Calculated properties

DFT (r2SCAN) predicts that O_i near the a-SiO2/a-InGaZnO4 interface (a-InGaZnO4 at 5.1 Å from interface 1, charge state +2: 1 O, charge state 0: 1 Ga + 1 In + 1 Zn) (remark: one site in one model; the glass itself may hold the carrier; includes a wider rearrangement of the stack; the defect moves or rebonds away from this site; not converged with the cell's size; its depth differs with its charge; the same calculation in HSE06 missed its lab check) has a (+2/0) charge transition level above the VBM of amorphous InGaZnO4 of 0.70 eV.
DFT (r2SCAN) gives N_O + H near the interface of amorphous Al2O3 on amorphous InGaZnO4 (6.5 Å from interface 1 on the amorphous InGaZnO4 side) (remark: one site in one model; the glass itself may hold the carrier; the passivant doesn't stay bonded at the defect; includes a wider rearrangement of the stack; the same calculation in HSE06 missed its lab check) a (+3/0) charge transition level above the VBM of amorphous InGaZnO4 of 1.20 eV.
HISS predicts that C_O + H near the interface of amorphous HfO2 on amorphous InGaZnO4 (6.7 Å from interface 1 on the amorphous InGaZnO4 side) (remark: one site in one model; one charge is only metastable; the glass itself may hold the carrier; the passivant doesn't stay bonded at the defect; includes a wider rearrangement of the stack; an unsure charge correction; its depth differs with its charge; the same calculation in HSE06 missed its lab check) has a (+5/+4) charge transition level above the VBM of amorphous InGaZnO4 of 4.05 eV and a (+3/+2) charge transition level above the VBM of amorphous InGaZnO4 of 3.62 eV.